DFT results

rev-vdW-DF2 gives splitting of chemisorbed AlHI2 into adsorbed AlI2 and a hydrogen adatom on Al-terminated θ-CuAl2(001) a Al-H distance in the transition state (breaking bond) of 2.24 Å, a magnitude of the transition state's imaginary frequency (rigid slab) of 127 cm-1, a net Bader charge on the adsorbate in the transition state of -1.09 e and a zero-point correction to the forward barrier of -0.06 eV.
rev-vdW-DF2 gives the elementary step AlH3* + * → AlH2* + H* on Cu(111) a Al-H distance in the transition state (breaking bond) of 1.95 Å, a magnitude of the transition state's imaginary frequency (rigid slab) of 106 cm-1, a net Bader charge on the adsorbate in the transition state of 0.29 e and a zero-point correction to the forward barrier of -0.05 eV.
rev-vdW-DF2 predicts that the reaction AlH(dmap)* → Al(dmap)* + H* on Al/Ni-terminated NiAl(110) (dmap: 1-dimethylamino-2-propoxide) has a Al-H distance in the transition state (breaking bond) of 2.55 Å, a magnitude of the transition state's imaginary frequency (rigid slab) of 287 cm-1, a net Bader charge on the adsorbate in the transition state of 0.60 e and a zero-point correction to the forward barrier of -0.06 eV.
rev-vdW-DF2 predicts that the reaction AlH(CH3)* → Al(CH3)* + H* on Al-terminated Al3Ta(110) has a Al-H distance in the transition state (breaking bond) of 2.23 Å, a magnitude of the transition state's imaginary frequency (rigid slab) of 138 cm-1, a net Bader charge on the adsorbate in the transition state of -0.47 e and a zero-point correction to the forward barrier of -0.08 eV.
rev-vdW-DF2 gives the surface reaction AlH3I_ads → AlH2I_ads + H_ads on Al3Sc(111), Al/Sc termination (remark: the saddle has no imaginary mode on a rigid slab) a Al-H distance in the transition state (breaking bond) of 2.23 Å, a net Bader charge on the adsorbate in the transition state of -1.98 e and a zero-point correction to the forward barrier of -0.01 eV.
rev-vdW-DF2 predicts that AlH3F* + TiF3* -> TiHF3* + AlH2F* on Al-terminated Al3Ti (110) has a Al-H distance in the transition state (breaking bond) of 2.12 Å, a H-Ti distance in the transition state (forming bond) of 3.09 Å, a magnitude of the transition state's imaginary frequency (rigid slab) of 267 cm-1, a net Bader charge on the adsorbate in the transition state of -3.24 e and a zero-point correction to the forward barrier of -0.05 eV.
rev-vdW-DF2 predicts that the reaction AlH3F* → AlH2F* + H* on Al/Ir-terminated IrAl(110) (remark: the barrier may be too low, as DFT didn't follow the whole path) has a Al-H distance in the transition state (breaking bond) of 2.88 Å, a magnitude of the transition state's imaginary frequency (rigid slab) of 262 cm-1, a net Bader charge on the adsorbate in the transition state of 0.11 e and a zero-point correction to the forward barrier of -0.08 eV.